First-principles data

crystal & symmetry & case & theory & remark & result \\
\hline
ferroelectric orthorhombic HfO2 & - & N substitutional on O complexed with a C substitutional on O, charge 0, at a 4-fold site of O, C1 symmetry, local vibrational mode: the only one, mainly a stretch of N-C & r2SCAN & - & fraction of the mode's kinetic energy localized on the defect's C atom 0.57; fraction of the mode's kinetic energy localized on the defect's N atom 0.42 \\
a-GaZnO (Ga:Zn = 1:5) & - & Zn atom (neighbours O at 1.95, 1.99 and 2.01 Å; H at 1.74 Å; nearest metal Zn at 2.89 Å; 1.74 Å from the defect) at an O vacancy holding one H (charge 0; as H on metal; the missing O was bonded to 1 Ga and 2 Zn; nearest metals Ga at 1.6 Å, Zn at 1.9 Å, Zn at 1.9 Å, Zn at 2.9 Å and Ga at 3.2 Å) & LAK on r2SCAN geometries & not checked against measurements; a learned potential made the glass; it may ionize in a larger cell; the isotropic part lacks core polarization; this form is never the stable one in HSE06 & ⁶⁷Zn isotropic hyperfine parameter A_iso -21.4 MHz; ⁶⁷Zn HFC tensor principal value of least magnitude -16.3 MHz; intermediate-magnitude ⁶⁷Zn A-tensor principal component -22.5 MHz; zinc-67 principal hyperfine parameter A of largest magnitude -25.5 MHz \\
MeOH adsorbed on Ge(111), with one Cl on each top Ge atom & - & adsorbed as the whole molecule, 0.80 per square nanometre & ωB97M-V//r2SCAN+rVV10 & not checked against measurements & binding energy to the surface (negative if bound) -0.20 eV \\
added Ge atom in a-Ni50Zr50 & - & largest interstitial voids as initial sites, relaxed, arithmetic mean over sites & r2SCAN & this method missed its lab check; a learned potential made the glass; other atoms move most in some hops; single hops understate the barrier to diffusion & Em of the easiest single hop 0.86 eV \\
amorphous In-Ga-Zn-O (In:Ga:Zn = 1:3:2) & - & O atom (neighbours Ga at 1.86 Å (which has 4 O), Ga at 2.04 Å (5 O), Zn at 2.14 Å (5 O), In at 2.41 Å (6 O); 2.33 Å from the defect) at an O vacancy (charge +2; the missing O was bonded to 2 Ga and 1 Zn; nearest metals Ga at 2.0 Å, Zn at 2.2 Å, Ga at 2.2 Å, Ga at 2.9 Å and Ga at 2.9 Å) & r2SCAN & not checked against measurements; a learned potential made the glass; without the cell's charged background, about 0.2 eV higher per unit of positive charge; with the core hole its sign may differ & O 1s binding energy shift in the initial-state approximation, relative to the O mean in the pristine film 0.77 eV; initial-state O 1s core-level binding energy shift relative to the same atom in the defect-free structure 0.69 eV \\
distorted form of the adsorbate-free c-TaN(100) surface & - & Mo atom (bonded to 5 Cl, and to N and 2 Ta of the surface) of intact adsorbed MoCl5, coverage 0.65 × 10¹⁴ cm⁻² & RPBE ΔSCF on r2SCAN+rVV10 geometries & not checked against measurements; the thin slab distorts; the surface is metastable, as it has a lower form; may be in another magnetic state; the slab is probably too thin, so it may be 0.4 eV off; less sure for a transition metal in a compound & vacuum-referenced Mo 3d5/2 binding-energy shift from Mo bonded to 6 C in gas-phase molybdenum hexacarbonyl (using the adsorbate-free surface's work function) -3.24 eV \\
Ru & P63/mmc & periodically ordered alloy containing 1 Cd_Ru per 16 Ru lattice sites, charge-neutral Ru15Cd cell with P-6m2 symmetry, under [0001] uniaxial tensile stress, remaining stresses zero & r2SCAN & run without spin, though a magnetic state lies lower at the highest stress & σ_true (tension, ε = 15%) 30.0 GPa; σ_true (tension, ε = 17.5%) 29.3 GPa \\
Si(100)-(2×1) saturated with coadsorbed NH2 and H (one of each per dimer, NH2 in a same-side arrangement along the row) & - & etch step (*Si)2(*SiH)Si(NH2) + HBr(g) → (*Si)2(*SiH)SiBr + NH3(g) (HBr replacing NH2), 1.18 nm² surface cell & transition-state theory on HSE06-D3(BJ)//r2SCAN+rVV10 with a CCSD(T) cluster correction & r2SCAN+rVV10 missed its lab check on barriers; a higher saddle may lie on the way; a lower path may exist; the saddle covers only a later part of the step & log base 10 of the per-second reaction rate constant of the adsorbed species at 25 °C 5.9; log base 10 of the per-second reaction rate constant of the adsorbed species at 250 °C 9.2; log base 10 of the per-second reaction rate constant of the adsorbed species at 600 °C 11.1 \\
monoclinic Ga2O3 & - & Zn substitutional on Ga, Ga site, CN = 4 (O), d_avg = 1.84 Å, M = 2 μB (q = +1), 1 μB (q = 0), metastable at q = 0 & DD-r2SCAN & the host also self-traps holes; such values missed their lab check & vertical PL energy, valence band hole captured by the defect at q = 0 0.24 eV; vertical photoionization energy for hole emission from charge state +1 2.87 eV \\
HfZrO4 & Pc & Co substitutional on Hf, polar orthorhombic phase, Hf and Zr in alternate (001) planes, charge +1, spin 1, about C1 symmetry, nucleus: Zr with 7 O at 2.08 to 2.29 Å, 3.63 Å from the atom with the most spin & r2SCAN on HSE06 geometries & a lower, rearranged state exists; the ground state is unsure & spin-up minus spin-down electron count in the atom's Voronoi cell 0.003 electrons \\
alpha-quartz SiO2 & - & N substitutional on O complexed with a Ge substitutional on Si, global-minimum configuration found for each charge state & DD-r2SCAN & the supercell may bias an open shell's anisotropy; not checked against measurements & dE_f/dε for biaxial strain in the (001) plane, tension positive, q = 0 -24 meV/%; dE_f/dε for uniaxial stress ∥ [100] (ε > 0 in tension, q = 0, min. over orientations) -24 meV/%; strain derivative of the defect formation energy for uniaxial stress along [100] (tensile strain positive), charge state 0, maximum over defect orientations -3 meV/% \\
SiF3CH3 adsorbed on Si/Ti-terminated Ti5Si3(0001) & - & - & RPBE//rev-vdW-DF2 & the same calculation in rev-vdW-DF2 missed its lab check; the program warned about an electronic state & ΔE_ads (negative for stable adsorption) -0.38 eV; E_f (vs. CH4(g), SiH4(g), HF(g), H2(g)) -3.76 eV \\
amorphous Al2O3 surface with OH at an areal density of 7.2 nm⁻² & - & N atom (bonded to 2 C and Si) of intact adsorbed SiH2(NEt2)2, coverage 0.45 × 10¹⁴ cm⁻² & HSE06 ΔSCF on r2SCAN+rVV10 geometries & not checked against measurements; one small patch, and a learned potential made the glass; the surface is metastable, as it has a lower form & N 1s ΔEB vs. gas-phase BDEAS N bonded to 2 C and Si 0.21 eV \\
InGaZnO4 with an amorphous structure & - & O atom (bonded to 2 Ga and 1 Zn; 3.71 Å from the defect) at an O vacancy holding one H (charge -1; as H on metal; the missing O was bonded to 2 Ga and 1 Zn; nearest metals Ga at 1.5 Å, Ga at 1.5 Å, Zn at 2.0 Å, Zn at 3.8 Å and In at 3.8 Å) & r2SCAN & such values missed their lab check; a learned potential made the glass; metals trap two of the electrons, and in HSE06 such forms are almost never as stable as charge +1 & NQCC C_Q for ¹⁷O 4.83 MHz; ηQ 0.38 \\
clean Mo(110) & - & N atom (bonded to 2 C and Hf, and to Mo of the surface; one of 3 alike) of intact adsorbed Hf(NEt2)4, coverage 0.65 × 10¹⁴ cm⁻² & r2SCAN+rVV10 & - & bond length d(N-C) 1.48 angstrom; bond length d(N-Hf) 2.21 angstrom; interatomic distance of the N-Mo bond (adsorbate to substrate) 2.41 angstrom; vertical position with respect to the top non-H surface atom prior to adsorption 2.5 angstrom \\
inward diffusion of F at the Co/Si-terminated CoSi2(110) surface & - & the most weakly bound atom of an adsorbed layer of 9.9 F atoms/nm² (8 per cell), with the others left on the surface, from its most stable site up to 2.15 Å deep to that 2.15 to 4.3 Å deep & BEEF-vdW + harmonic transition-state theory on rescaled rev-vdW-DF2 geometries and vibrations & not checked against measurements; the shallow and deep sites lie at nearly one depth; the layer reconstructs the surface, and other reconstructions may be lower & decadic logarithm of the 200 °C rate coefficient in s⁻¹ 6.8; decadic logarithm of the 300 °C rate coefficient in s⁻¹ 7.8; decadic logarithm of the 400 °C rate coefficient in s⁻¹ 8.6 \\
the reaction AlH2(CH3)* → AlH2* + CH3* on Al/Cu-terminated θ-CuAl2(101) & - & - & rev-vdW-DF2 & - & aluminum-carbon distance in the activated complex (bond being broken) 2.57 angstrom; transition-state imaginary-mode wavenumber with immobile slab atoms, sign dropped 68 cm^-1; Bader charge on the adsorbate in the transition state (net) -0.30 e; zero-point energy correction to the forward activation energy -0.04 eV \\
otherwise clean GaN(10-10) & - & reaction SiH3* → SiH2* + H* (decomposition of an adsorbed fragment; the group's H moves to a surface Ga atom that is three or more bonds from its site, and its Si atom bonds to a surface N atom that is two bonds from its site) at two bonded surface atoms (Ga-H and N-SiH3), 1.32 nm² cell & ωB97M-V//r2SCAN+rVV10 & r2SCAN+rVV10 missed its lab check on barriers & activation barrier 1.42 eV; reverse activation barrier Ea(rev) 0.85 eV \\
protolytic elimination of CH4 from Sn(CH3)4 + HBr to form Sn(CH3)3Br in the gas phase & - & - & PBE0-D3(BJ)//ωB97X-D3(BJ) & the same calculation in ωB97M-V missed its lab check on activation energies & activation enthalpy at 298 K relative to the separated reactants on the singlet surface 59.8 kJ/mol \\
amorphous In-Ga-Zn oxide (In:Ga:Zn = 1:4:1) & - & O atom (bonded to 1 In, 1 Ga and 1 Zn; 2.74 Å from the defect) at interstitial H (charge -1; as H on metal; nearest metals Zn at 1.7 Å, Zn at 1.7 Å, Ga at 2.6 Å, Ga at 3.1 Å and In at 3.3 Å) & HSE06 on r2SCAN geometries & such values missed their lab check; a learned potential made the glass; usually not the lowest form at this charge & NQCC C_Q for ¹⁷O 5.53 MHz \\
clean Ir(111) & - & band of the Ir-C stretch of CH3 bonded to Al and Ir (one mode per cell) at the reacting site before the step Cl* + AlMe2* → AlMe2Cl (earlier: AlMe2Cl monomer dissociates at its bond to Cl), cell area 1.0 nm² & r2SCAN+rVV10 & such values missed their lab check in r2SCAN+rVV10 & harmonic frequency ω 450 cm^-1; harmonic frequency of the deuterated isotopologue (D replacing H) 414 cm^-1 \\
tellurobismuthite (Bi2Te3) & - & Nb substitutional on Bi & HSE06 & a charge may not be stable; this method missed its lab check & highest thermodynamically stable charge state 2 e; lowest stable charge state -1 e \\
ferroelectric Pca2_1 HfO2(001) film sandwiched between Ti-terminated TiN(111) electrodes under short-circuit conditions & - & 8 cation planes thick, rock-salt TiN strained to fit the film, abrupt single-domain model, polarization counted from cubic fluorite, with 1/2 O added for each outermost cation at its top interface, polarized toward the top interface, at the interface that the polarization points away from & r2SCAN+rVV10 & not checked against measurements & number of contacts from film O to electrode Ti, normalized by interface area 22.9 per nm²; closest O(film)···Ti(electrode) contact 2.07 angstrom; average length of interfacial contacts between O atoms of the film and Ti atoms of the electrode 2.16 angstrom; number of contacts from film Hf to electrode Ti, normalized by interface area 28.0 per nm²; closest Hf(film)···Ti(electrode) contact 2.91 angstrom; average length of interfacial contacts between Hf atoms of the film and Ti atoms of the electrode 3.45 angstrom \\
aqueous oxidation of the Si-H bond of SiH2(CH3)-H (a cluster model of hydrogen-rich SiC or SiCO) by HO2⁻ & - & 3 extra explicit H2O, [etchant] = 1 M, multistep oxidation pathway & r2SCAN-D4/SMD//B3LYP-D4 & this method missed its lab check; the change with temperature is unreliable & base-10 logarithm of the per-bond Eyring rate in s⁻¹ at 80 °C and an etchant concentration of 1 mol L⁻¹ 5.0 \\